Simulation summary

Task: estimate the CCSD(T)//ωB97X-D3(BJ) result for the vapor-phase conversion of RuOF₄ and AlH₃ into RuH(O)F₃ and AlH₂F by exchange of ligands (remark: not checked against measurements; a species has a lower, rearranged form).
Answer: H(products) − H(reactants) at 298 K -234.1 kJ mol⁻¹

Q: What does scalar-relativistic ωB97M-V give for a pair of neutral Ti and Cr atoms in vacuum (b = 0 trajectory on the lowest electronic state found, as a function of relative translational energy) (remark: not checked against measurements)?
A: The closest-approach distance at 1 eV is 1.614 angstrom, the closest-approach distance at 3 eV is 1.464 angstrom, the closest-approach distance at 10 eV is 1.288 angstrom, the closest-approach distance at 30 eV is 1.105 angstrom, the closest-approach distance at 100 eV is 0.882 angstrom and the closest-approach distance at 300 eV is 0.690 angstrom.